r2SCAN predicts that BiSn3Sr2Zn4 (P-4m2) has a shear modulus of 19.0 GPa, a Young's modulus of 50.6 GPa, a Poisson ratio of 0.33, a density of 6.59 g/cm³, a hydrostatic bulk modulus of 50.4 GPa and a universal anisotropy index of 1.3. r2SCAN gives Li5NBr2 (Immm) an elastic constant (C11) of 79.7 GPa, an elastic constant (C12) of 17.7 GPa, an elastic constant (C13) of 10.4 GPa, an elastic constant (C22) of 48.7 GPa, an elastic constant (C23) of 14.4 GPa and an elastic constant (C33) of 47.9 GPa.